First-principles data

Sr6Al4AsP7 (P1); HSE06 (remark: doubtful: it includes the strain energy of another functional's geometry); energy of mixing from Sr3Al2P4 and Sr3Al2As4 in the C2/c structure -3.050 meV/atom